K2NbSb2 (Ibam) was studied in the learned potential PET-MAD, at its own relaxed structure and not DFT's, where its volume, as a learned potential alone relaxes it equals 37.89 Å³ per atom, its formation energy, as a learned potential alone relaxes it equals -0.434 eV per atom and its energy above rivals, as a learned potential alone relaxes it equals 101 meV per atom.
TmMg3Te4 (P63/mmc) was studied in a learned potential, which relaxed it where DFT didn't, where its volume, as a learned potential alone relaxes it equals 27.07 Å³ per atom, its formation energy, as a learned potential alone relaxes it equals -1.122 eV per atom and its energy above rivals, as a learned potential alone relaxes it equals 64 meV per atom.
La6Pd2Bi (Immm) was studied in a learned potential, which relaxed it where DFT didn't, where its volume, as a learned potential alone relaxes it equals 30.76 Å³ per atom, its formation energy, as a learned potential alone relaxes it equals -0.566 eV per atom and its energy above rivals, as a learned potential alone relaxes it equals 94 meV per atom.
Within the learned potential PET-MAD, at its own relaxed structure and not DFT's, Ag3Ti2F14 (C2/m) is found to have a volume, as a learned potential alone relaxes it of 18.06 Å³ per atom, a formation energy, as a learned potential alone relaxes it of -2.493 eV per atom and an energy above rivals, as a learned potential alone relaxes it of 34 meV per atom.
Within a learned potential, which relaxed it where DFT didn't, KMnNi2P2 (#164) is found to have a volume, as a learned potential alone relaxes it of 16.66 Å³ per atom, a formation energy, as a learned potential alone relaxes it of -0.512 eV per atom and an energy above rivals, as a learned potential alone relaxes it of 36 meV per atom.
MnAsF8 (C2) was studied in a learned potential, which relaxed it where DFT didn't, where its volume, as a learned potential alone relaxes it equals 12.00 Å³ per atom, its formation energy, as a learned potential alone relaxes it equals -2.335 eV per atom and its energy above rivals, as a learned potential alone relaxes it equals 70 meV per atom.
Ba5Cd3 (#140) was studied in the learned potential PET-MAD, at its own relaxed structure and not DFT's, where its volume, as a learned potential alone relaxes it equals 44.05 Å³ per atom, its formation energy, as a learned potential alone relaxes it equals -0.282 eV per atom and its energy above rivals, as a learned potential alone relaxes it equals 0.0 meV per atom.
La7Pt4As6 (R-3m) was studied in the learned potential PET-MAD, at its own relaxed structure and not DFT's, where its volume, as a learned potential alone relaxes it equals 25.74 Å³ per atom, its formation energy, as a learned potential alone relaxes it equals -1.551 eV per atom and its energy above rivals, as a learned potential alone relaxes it equals 27 meV per atom.